Compound; Functional; Remark; Adatom binding energy relative to the free atom (negative = bound) [eV]
a single B adatom on Cu(110); RPBE; "not checked against measurements; the adatom is metastable, as it's lower once it enters or rearranges the surface"; -4.717
Sn_1 on Nb(110); RPBE; the same calculation in r2SCAN+rVV10 missed its lab check on metal adatoms; -3.489
a single Ga adatom on bare cubic TaN(100), distorted; RPBE; "the same calculation in r2SCAN+rVV10 missed its lab check on metal adatoms; a soft, vacancy-free slab, unlike the real crystal"; -1.993
one adsorbed Mn atom on a (111)-oriented Ir substrate compressed by 1.5% along both in-plane directions; GGA-PBEsol; the same calculation in r2SCAN+rVV10 missed its lab check on metal adatoms; -4.131
Co on Ru(0001)-supported pseudomorphic bilayer Al (one adatom); r2SCAN+rVV10; "this method missed its lab check on metal adatoms; the adatom is metastable, as it's lower once it enters or rearranges the surface; the added element's arrangement is assumed"; -2.886
isolated Co adatom on Al(111) with 25% Mg in the top layer; RPBE; "the same calculation in r2SCAN+rVV10 missed its lab check on metal adatoms; the adatom is metastable, as it's lower once it enters or rearranges the surface; functionals disagree on its spin; the added element's arrangement is assumed"; -3.331
isolated titanium adatom on the (111) surface of platinum subjected to 1.5% tensile biaxial strain; GGA-PBEsol; the same calculation in r2SCAN+rVV10 missed its lab check on metal adatoms; -7.507
Mg_1 on W(110); r2SCAN+rVV10; this method missed its lab check on metal adatoms; -2.448
isolated gold adatom on the (0001) surface of cobalt subjected to 1.5% tensile biaxial strain; r2SCAN+rVV10; this method missed its lab check on metal adatoms; -3.620
a single Si adatom on bare MgO(100); rev-vdW-DF2; not checked against measurements; -1.989
a single Ag adatom on bare TiC(100); r2SCAN+rVV10; this method missed its lab check on metal adatoms; -1.813
adsorbed B monomer on clean W₂N(001) in the tetragonal β-Mo₂N-type phase; RPBE; "not checked against measurements; the adatom is metastable, as it's lower once it enters or rearranges the surface; the surface is metastable, as it has a lower form"; -6.583